{"compound": "Ca–Cs pair (neutral atoms, isolated)", "system": "lowest-energy state found, μ > 0 for Cs(δ+) polarity", "method": "scalar-relativistic r2SCAN", "permanent dipole moment (PDM) at R = 2 Å [D]": 1.33, "permanent dipole moment (PDM) at R = 2.2 Å [D]": 2.77, "permanent dipole moment (PDM) at R = 2.4 Å [D]": 4.26, "permanent dipole moment (PDM) at R = 2.6 Å [D]": 5.26, "permanent dipole moment (PDM) at R = 2.8 Å [D]": 5.84, "permanent dipole moment (PDM) at R = 3 Å [D]": 6.18}
{"compound": "wurtzite GaN co-doped with Be on 8.33% of cation sites and O on 8.33% of anion sites", "system": "zero stress, single Ga44Be4N44O4 SQS, homogeneous polarization switching via the nonpolar h-BN-like phase", "method": "r2SCAN+rVV10", "cell volume per cation at the saddle point [Å^3]": 21.79, "lattice parameter ratio c/a of the transition-state structure": 1.459, "computed band gap (at the transition state) [eV]": 2.03}
{"compound": "(2×2)-O/Ru(0001) (0.25 ML, hcp hollow)", "system": "surface Ru atom (bonded to O and 9 Ru, and to Cl of the adsorbate; 1.1 Å below the adsorbate-free surface's top heavy atom; one of 2 alike) beside reacted SOCl2 (split into OS (on Ru) and 2 × Cl (on Ru)), adsorbate coverage of 0.99 per nm²", "method": "r2SCAN on r2SCAN+rVV10 geometries", "remark": "other products may be lower", "ground-state partial charge on Ru from Bader analysis [e]": 0.34, "atoms-in-molecules (AIM) charge on Ru with the core vacancy present and its charge counted [e]": 0.02, "full span of initial-state Ru 3d5/2 XPS shifts within the set of like atoms (highest − lowest) [eV]": 0.08}
{"compound": "Al2O3 glass", "system": "reaction Al-O + H2O → Al-OH + H-O of one molecule with one Al-O bond, for one representative 1.95 Å Al–O bond, attacked Al coordinated by 5 O, leaving O by 3 Al, at 98° and 121° to the breaking bond", "method": "r2SCAN+rVV10", "remark": "this method missed its lab check on reaction energies; a learned potential made the glass; other bonds change too; the search is unsure in glasses with a metal; includes a lasting rearrangement of the glass", "Gibbs energy of reaction Δ_rG (25 °C, all partial pressures 1 bar) [eV]": 1.45, "Gibbs energy of reaction Δ_rG (400 °C, all partial pressures 1 bar) [eV]": 2.13, "Gibbs energy of reaction Δ_rG (900 °C, all partial pressures 1 bar) [eV]": 3.01}
{"compound": "a Si dangling bond (backed by two O and one Si) near the interface of SiO2 on Si(111)", "system": "1.4 Å into the amorphous SiO2 from interface 1, total charge 0, reaction: Si• + NH3 → Si-NH2 + H", "method": "r²SCAN", "remark": "one path at one site in one model; the released atom ends up bonded, not free; an end point may not be fully relaxed; more than one step, with one saddle converged; the path dips below its end; only H's modes are counted, with one too many at the saddle; not checked against measurements", "forward-barrier shift from zero-point motion with hydrogen [eV]": -0.005, "zero-point correction to the forward migration or reaction barrier for ²H [eV]": -0.004, "zero-point energy correction to the reverse barrier for hydrogen [eV]": 0.152, "zero-point contribution to the barrier of the back reaction with deuterium [eV]": 0.107, "reaction-energy shift from zero-point motion for ¹H [eV]": -0.157, "ZPE correction to the reaction energy (D) [eV]": -0.111}
{"compound": "gaseous ReOF", "system": "name: fluorooxorhenium", "method": "binary-encounter-Bethe (BEB) theory on Hartree-Fock orbitals with an ωB97M-V threshold", "remark": "not checked against measurements; Hartree-Fock's electronic state may differ from DFT's", "total electron-impact ionization cross section at 70 eV [Å²]": 6.69, "total electron-impact ionization cross section at 100 eV [Å²]": 6.82, "total electron-impact ionization cross section at 200 eV [Å²]": 5.87, "total electron-impact ionization cross section at 500 eV [Å²]": 3.70, "total electron-impact ionization cross section at 1000 eV [Å²]": 2.31}
{"compound": "gas-phase abstraction from BCl3 by SiH3 to form BCl2 and SiH3Cl", "method": "ωB97M-V//ωB97X-D3(BJ)", "remark": "this method missed its lab check on activation energies", "enthalpy barrier at 298 K with respect to the free reactants on the doublet potential energy surface [kJ/mol]": 48.2}
{"compound": "clean monoclinic WO3(001)", "system": "ordered monolayer of the phosphonic acid C8H19O3P (R-PO(OH)2 → RPO3H* + H*, R = octyl, H* on a surface anion)", "method": "rev-vdW-DF2", "remark": "this kind of calculation missed its lab check; at one density or more, protons moved, so the layer isn't quite the equation's product", "packing density with the lower energy per molecule (1.84 vs. 3.69) [molecules/nm²]": 1.84}